Simulation summary

With DLPNO-CCSD(T)/CBS//B3LYP-D4 plus ωB97M-V/SMD solvation, we obtain for the reaction of H₂O with GeH(GeH₃)₂(SiH₃) in water to give GeH(OH)(GeH₃)₂ and SiH₄ (undissociated molecules at 1 mol/L in pure water, no explicit solvent) (remark: checked against only a few measurements) a Gibbs energy of reaction at 25 °C of 8.8 kJ/mol.